Simulation summary

Crystal	Symmetry	Method	Remark	ΔE_f [eV atom⁻¹]
tetragonal Ba₂SrRuSe₆	#87	HSE	doubtful: it includes the strain energy of another functional's geometry	-1.28
tetragonal EuMoCoP₂	#119	r²SCAN	doubtful: it relaxed to a cell whose proportions differ from the given one's by over 8%	-0.81
tetragonal ordered Mg₀.₅Zn₀.₅Zr₂	#123	r2SCAN+SOC	-	-0.10
MnNi5	P-6m2	revTPSS	doubtful: it includes the strain energy of another functional's geometry	0.08